Calculated properties

Formula, Space group, Method, ΔE_mix vs. Pm In5AlP4Sb2 and Pm In5AlAs4Sb2 [meV per atom]
In5AlAsP3Sb2, Pm, SG4, -0.670